Simulation summary

We ran r²SCAN, for the best-conducting or the mean polarisation on TiHf₄N₄ (I4/m) (remark: above a zero of ε1 at 4.02 eV that is too damped to count) and found that its ħω_p of the lowest plasmon (most conductive polarisation or polarisation average) is 19.35 eV.
When In₂Mg₅Sr (Immm) is calculated with r²SCAN, for the best-conducting or the mean polarisation (remark: above a zero of ε1 at 1.07 eV that is too damped to count), the ħω_p of the lowest plasmon (most conductive polarisation or polarisation average) is 10.70 eV.
We ran r²SCAN, for the best-conducting or the mean polarisation on Bi5Ga2O12 (C2/m) (remark: above a zero of ε1 at 0.59 eV that is too damped to count) and found that its ħω_p of the lowest plasmon (most conductive polarisation or polarisation average) is 19.38 eV.
When AlFe₃Y₂ (R3̄m) is calculated with r²SCAN, for the best-conducting or the mean polarisation (remark: above a zero of ε1 at 0.31 eV that is too damped to count), the ħω_p of the lowest plasmon (most conductive polarisation or polarisation average) is 15.10 eV.